Simulation summary

* P incorporated in place of trivalent Ge (bonded to three Ge) near the interface of the GeO2/Ge(001) stack, 0.8 Å deep in Ge, measured from interface 1: r2SCAN meta-GGA (remark: one site in one model; not checked against measurements) passivation reaction energy (negative if exothermic) exchanging atoms with black P and Ge (Fermi level at mid-gap of Ge) -0.64 eV